{"compound": "cubic indium arsenide", "space_group": "F-43m", "system": "Ru_In defect", "method": "r2SCAN+rVV10", "Ru–As nearest-neighbour bond length for charge +1 [angstrom]": 2.39, "off-centre displacement of the Ru atom at charge +1 [angstrom]": 0.06}
{"compound": "gaseous LaCl2", "method": "ωB97M-V//PBE0-D3(BJ)", "ground-state multiplicity": 2}
{"compound": "W(110) (clean surface)", "system": "ordered monolayer of the sulfonic acid C10H5F17O3S (R-SO3H → RSO3* + ½ H2, R = 1H,1H,2H,2H-perfluorodecyl), 2.36 molecules per nm², 1 per cell", "method": "rev-vdW-DF2", "remark": "this kind of calculation missed its lab check; such tilts were far too large", "inclination of the molecular tails to the surface normal [deg]": 57}
{"compound": "amorphous Al2O3", "system": "reaction Al-O + H2O → Al-OH + H-O of one molecule with one Al-O bond, at one 1.95 Å bond picked as typical, with the attacked Al bonded to 5 O, and the leaving O to 3 Al at angles of 98° and 121° to the bond", "method": "rev-vdW-DF2 on r2SCAN+rVV10 geometries", "remark": "barely checked against measurements; a learned potential made the glass; other bonds change too; probably about 0.2 eV too low, to judge by coupled cluster on molecules; the search is unsure in glasses with a metal; includes the molecule's move from another atom, where it may react more easily", "barrier height from the molecule's lowest-energy configuration adjacent to the bond [eV]": 2.33}
{"compound": "O-deficient, In-doped monoclinic Hf0.5Zr0.5O2 (P21/c), 18.8% of cation sites holding In and 4.69% of O sites empty for charge neutrality", "system": "stress-free, one quasi-random Hf13Zr13In6O61 cell", "method": "LDA", "remark": "not checked against measurements", "shortest axis of the pseudocubic unit cell [angstrom]": 5.118, "intermediate pseudo-cubic cell parameter [angstrom]": 5.139, "longest pseudocubic axis [angstrom]": 5.260}
{"compound": "reaction SnHF(g) → SnF(g) + H(g)", "method": "ωB97M-V//ωB97X-D3(BJ)", "remark": "not checked against measurements", "bond dissociation energy (BDE) at 0 K [eV]": 2.54}
{"compound": "clean C54-TiSi2(001)", "system": "Pt atom (bonded to 4 C, and to 2 Si of the surface) of intact adsorbed Pt(MeCp)Me3, coverage 0.64 per nm²", "method": "r2SCAN ΔSCF on r2SCAN+rVV10 geometries", "remark": "not checked against measurements; the thin slab distorts; the surface is metastable, as it has a lower form; partly dissociated, with a bond stretched by over 18%; at best metastable, as a reacted form is lower; less sure for a transition metal in a compound", "core-level Pt 4f7/2 binding-energy shift (relative to Pt bonded to 8 C in gaseous Pt(MeCp)Me3, after adding the adsorbate-free surface's work function) [eV]": -2.06, "initial-state part of the Pt 4f7/2 shift (relative to Pt bonded to 8 C in gaseous Pt(MeCp)Me3, after adding the adsorbate-free surface's work function) [eV]": 0.59, "final-state (screening) part of the Pt 4f7/2 shift (relative to Pt bonded to 8 C in gaseous Pt(MeCp)Me3, after adding the adsorbate-free surface's work function) [eV]": -2.65}
{"compound": "Hf0.5Zr0.5O2:Sc (Pca2₁, 6.25% cation-site substitution, 1.56% of O sites vacant for charge balance)", "system": "(001) film at -1% biaxial strain, one quasi-random Hf15Zr15Sc2O63 cell", "method": "r2SCAN+rVV10", "Q_Bader(Sc), mean [e]": 2.11, "Q_Bader(Hf), mean [e]": 2.72, "Q_Bader(Zr), mean [e]": 2.69, "Q_Bader(O), mean [e]": -1.36}